Computed values

| crystal | case | theory | remark | result |
|---|---|---|---|---|
| substrate-free Hf0.5Zr0.5O2 film 6 cation layers thick, cut parallel to the (-111) plane of the monoclinic P21/c crystal | Hf and Zr in alternate planes, with 2 H2O taken up on each face, doped with 1 La for Hf and 1 interstitial H per 44 Å² cell, dopants in the middle layers | r2SCAN on r2SCAN+rVV10 geometries | not checked against measurements; sensitive to the arrangement of H; its sign can depend on which middle layer the dopants took | change on doping in the vacuum-level step (face with the higher vacuum level before doping minus face with the lower vacuum level before doping) -0.69 eV |
| unsupported (111) nanosheet comprising 6 cationic layers of orthorhombic Pca21-HfO2 | polar c axis, 1 OH⁻ and 1 H⁺ on the positive and negative faces respectively, doping 2 La_Hf and 1 O vacancy per 45 Å², dopants at the positive-face surface cation layer | LDA on r2SCAN+rVV10 geometries | not checked against measurements; sensitive to the arrangement of H | change on doping in the vacuum-level step (polarization's positive face minus polarization's negative face) -1.33 eV |
| unsupported (111) nanosheet comprising 6 cationic layers of orthorhombic Pca21-ZrO2 | polarization along c, 1 OH⁻ added on the face P points toward and 1 H⁺ on the face it points away from, 1 Sr replacing Zr with 1 O vacancy per 46 Å² cell, dopants in the middle of the film | r2SCAN on r2SCAN+rVV10 geometries | not checked against measurements; the doped film is only metastable; sensitive to the arrangement of H; its sign can depend on which middle layer the dopants took | change on doping in the vacuum-level step (polarization's positive face minus polarization's negative face) 0.12 eV |